Computed values

Calculations on Zn₅I₂O₁₂ (space group No. 149) with HSE06 yield a computed least direct gap of 2.31 eV and a computed band gap with spin-orbit coupling of 2.22 eV.